Computed values

Experiment gives unstrained NiSb (breithauptite, niccolite type, P63/mmc) a = 3.942, c = 5.155 Å (298 K, X-ray diffraction) and a density of 8.639 g/cm³ (298 K, X-ray diffraction). When breithauptite (nickel antimonide) (P63/mmc, no. 194) (biaxially strained by -0.75% in the (0001) plane) is calculated with DFT (PBE), the lattice parameter a is 3.940 Å, the cell length c is 5.195 Å, the density ρ is 8.584 g cm⁻³, the average nearest-neighbour interatomic distance is 2.608 Å, the shortest Sb–neighbor distance in the first coordination shell is 2.619 Å and the longest Sb–neighbour distance in the first coordination sphere is 2.619 Å.

We ran DFT (PBEsol) on MgSe2Te2Zn3 (P3m1, no. 156) (biaxially strained by +2.4% in the (0001) plane) and found that its lattice parameter a is 4.280 Å, its cell length c is 27.23 Å, its density ρ is 4.871 g cm⁻³, its average nearest-neighbour interatomic distance is 2.545 Å, its shortest Te–neighbor distance in the first coordination shell is 2.626 Å and its longest Te–neighbour distance in the first coordination sphere is 2.793 Å.

When KLiNb2O6 (R32, no. 155) is calculated with DFT (PBE), the lattice parameter a is 5.536 Å, the cell length c is 13.88 Å, the density ρ is 4.434 g cm⁻³ and the average nearest-neighbour interatomic distance is 2.091 Å.

When B3Ga3N4P2 (P3m1, no. 156) is calculated with rev-vdW-DF2, the lattice parameter a is 2.825 Å, the cell length c is 20.79 Å, the density ρ is 4.156 g cm⁻³, the average nearest-neighbour interatomic distance is 1.885 Å, the shortest N–neighbor distance in the first coordination shell is 1.631 Å and the longest N–neighbour distance in the first coordination sphere is 1.868 Å.

We ran DFT (PBEsol) on BiEuPt (P-6m2, no. 187) (at p = 2 GPa) and found that its lattice parameter a is 4.726 Å, its cell length c is 3.650 Å, its density ρ is 13.08 g cm⁻³, its average nearest-neighbour interatomic distance is 2.913 Å and its average Eu-site bond length (12 nearest neighbors) is 3.283 Å.

Experiment gives LiZnNbO4 (P4122) a = 6.082 Å (tetragonally distorted spinel). When LiZnNbO4 (P4122) is calculated with DFT (PBEsol), the lattice parameter a is 6.063 Å, the cell length c is 8.348 Å, the density ρ is 4.961 g cm⁻³, the average nearest-neighbour interatomic distance is 1.930 Å, the shortest Zn–neighbor distance in the first coordination shell is 1.955 Å and the longest Zn–neighbour distance in the first coordination sphere is 1.969 Å.

When AgAuHg2 (Pmm2, no. 25) (biaxially strained by -0.75% in the (001) plane) is calculated with DFT (PBEsol), the lattice parameter a is 3.034 Å, the lattice parameter b is 4.706 Å, the cell length c is 5.243 Å, the density ρ is 15.66 g cm⁻³, the average nearest-neighbour interatomic distance is 2.920 Å and the shortest Ag–neighbor distance in the first coordination shell is 2.918 Å.

When MgS2Sn (P4mm, no. 99) (at p = 1 GPa) is calculated with rev-vdW-DF2, the lattice parameter a is 4.886 Å, the cell length c is 3.949 Å, the density ρ is 3.649 g cm⁻³, the average nearest-neighbour interatomic distance is 2.546 Å, the shortest Mg–neighbor distance in the first coordination shell is 2.466 Å and the longest Mg–neighbour distance in the first coordination sphere is 2.466 Å.

When ordered AgCl0.5Br0.5 (R-3m, no. 166) is calculated with DFT (PBE), the lattice parameter a is 4.054 Å, the cell length c is 19.76 Å, the density ρ is 5.864 g cm⁻³, the average nearest-neighbour interatomic distance is 2.845 Å, the shortest Cl–neighbor distance in the first coordination shell is 2.828 Å and the longest Cl–neighbour distance in the first coordination sphere is 2.828 Å.

We ran DFT (PBEsol) on Mg3ZnO4 (P3m1) (+3% biaxial strain in the (11-20) plane) and found that its lattice parameter a is 3.336 Å, its cell length c is 10.49 Å, its density ρ is 3.423 g cm⁻³, its average nearest-neighbour interatomic distance is 1.992 Å, its shortest O–neighbor distance in the first coordination shell is 1.982 Å and its longest O–neighbour distance in the first coordination sphere is 2.021 Å.

We ran DFT (PBEsol) on B3NP2 (Imm2, no. 44) (biaxially strained by +3% in the (100) plane) and found that its lattice parameter a is 2.972 Å, its lattice parameter b is 9.282 Å, its cell length c is 4.362 Å, its density ρ is 2.992 g cm⁻³, its average nearest-neighbour interatomic distance is 1.742 Å and its shortest N–neighbor distance in the first coordination shell is 1.611 Å.

In experiments on unstrained Fe2S3 (phase not stated), the density is 4.3 g/cm³ (given as specific gravity). When Fe2S3 (ferric sulfide) (R-3c, no. 167) (-1.5% [0001] uniaxial strain) is calculated with DFT (PBEsol), the lattice parameter a is 5.785 Å, the cell length c is 13.51 Å, the density ρ is 5.291 g cm⁻³, the average nearest-neighbour interatomic distance is 2.208 Å, the shortest S–neighbor distance in the first coordination shell is 2.208 Å and the longest S–neighbour distance in the first coordination sphere is 2.231 Å.